Calculated properties

With r²SCAN, we obtain for KAgMoS4 in I-4 a net magnetization of 0.00 Bohr magnetons per atom.
With r²SCAN, we obtain for BLiRh6 in R-3, rhombohedral a net magnetization of 0.00 Bohr magnetons per atom.
With r²SCAN+rVV10, we obtain for AlNi2O6Rb in P-31m, trigonal a net magnetization of 0.00 Bohr magnetons per atom.
With r²SCAN, we obtain for Cd3Cs2Pb in P6_3/mmc, hexagonal a net magnetization of 0.00 Bohr magnetons per atom.
Calculations on Cl7GaV2 in R-3, rhombohedral with r²SCAN+rVV10 yield a net magnetization of 0.00 Bohr magnetons per atom.
Calculations on HfU2 in P6/mmm, hexagonal with r²SCAN yield a net magnetization of 0.00 Bohr magnetons per atom.
Calculations on Ca2MgN2 in I4/mmm, tetragonal with PBE yield a net magnetization of 0.00 Bohr magnetons per atom.
With r²SCAN, we obtain for Co2ZrIn in Fm-3m a net magnetization of 0.00 Bohr magnetons per atom.
Calculations on BaFe2P2 in I4/mmm, tetragonal with PBEsol yield a net magnetization of 0.00 Bohr magnetons per atom.
Calculations on CaGe2Os2 in I4/mmm, tetragonal with r²SCAN yield a net magnetization of 0.00 Bohr magnetons per atom.
Calculations on Mn2SiTaTi4 in I4/mcm, tetragonal with r²SCAN yield a net magnetization of 0.25 Bohr magnetons per atom.
Calculations on NaSnSb in R3m with r²SCAN yield a net magnetization of 0.00 Bohr magnetons per atom.
Calculations on Si2(CN2)N2 in P42/m with r²SCAN yield a net magnetization of 0.00 Bohr magnetons per atom.
With r²SCAN+rVV10, we obtain for HK in Fm-3m, cubic a net magnetization of 0.00 Bohr magnetons per atom.
With r²SCAN, we obtain for O5Tl4W in I-4, tetragonal a net magnetization of 0.00 Bohr magnetons per atom.
With r²SCAN, we obtain for Cu3Ru2ScZn4 in P4/mmm, tetragonal a net magnetization of 0.04 Bohr magnetons per atom.
With r²SCAN, we obtain for Al2RuTh in Cmcm, orthorhombic a net magnetization of 0.00 Bohr magnetons per atom.
With PBEsol, we obtain for B2Be2Ir5Mg in Cmmm, orthorhombic a net magnetization of 0.00 Bohr magnetons per atom.
Calculations on Sr2MnTcO6 in Fm-3m with r²SCAN yield a net magnetization of 0.01 Bohr magnetons per atom.
With r²SCAN+rVV10, we obtain for KSnI3 in P4/mbm a net magnetization of 0.00 Bohr magnetons per atom.
With r²SCAN, we obtain for IrSbTe in Pca2_1, orthorhombic a net magnetization of 0.00 Bohr magnetons per atom.
With r²SCAN, we obtain for As3Na3PdTc2 in Cmme, orthorhombic (remark: the magnetic order is undecided) a net magnetization of 0.00 Bohr magnetons per atom.
With r²SCAN+U+rVV10, we obtain for Cl5Mn4N in I-4, tetragonal a net magnetization of 0.00 Bohr magnetons per atom.
Calculations on CaO12Pd3V4 in Im-3, cubic with r²SCAN yield a net magnetization of 0.20 Bohr magnetons per atom.
With r²SCAN+U+rVV10, we obtain for H6NiO6Si in R3, rhombohedral (remark: the magnetic order is undecided) a net magnetization of 0.14 Bohr magnetons per atom.
With r²SCAN+rVV10, we obtain for Ag2F6Pd in P-3m1, trigonal a net magnetization of 0.00 Bohr magnetons per atom.
Calculations on ReW3 in Pm-3n, cubic with r²SCAN yield a net magnetization of 0.00 Bohr magnetons per atom.
With r²SCAN, we obtain for Ba2FeMoO6 in Cmcm, orthorhombic a net magnetization of 0.00 Bohr magnetons per atom. In experiments on Ba2FeMoO6 (double perovskite, Fm-3m), the saturation moment per atom is 0.3 μB (polycrystal, high-field value, low temperature, SQUID magnetometry).
With PBE, we obtain for Li6BeSi2 in R-3m a net magnetization of 0.00 Bohr magnetons per atom.
With r²SCAN+rVV10, we obtain for Cl3CsCu in I4/mcm, tetragonal a net magnetization of 0.00 Bohr magnetons per atom.
With PBE+U, we obtain for Mg3Ni4O8 in R-3m, rhombohedral a net magnetization of 0.00 Bohr magnetons per atom.
Calculations on In12Ir5 in P4/mmm, tetragonal with r²SCAN yield a net magnetization of 0.00 Bohr magnetons per atom.